OFR2 gives the Ag-Rh compound Ag$_{3}$Rh in P6$_{3}$/mmc a computed E$_{gap}$ of 0.0 eV.

DFT-PBEsol predicts that Sc2InAlN4 in R-3m (-1% uniaxial strain along [0001]) has a ΔE vs. the undeformed cell of 1.326 meV atom⁻¹ and a uniaxial stress σ (positive in tension) of -3.846 GPa.